DFT results

| formula | space group | system | theory | energy relative to the unstrained structure [meV atom⁻¹] | axial stress under uniaxial loading (tensile positive) [GPa] |
|---|---|---|---|---|---|
| Ti3Sn | Pm-3m | +0.5% uniaxial strain along [111] | PET-MAD-S 1.6 (machine-learned potential) | 0.182 | 0.725 |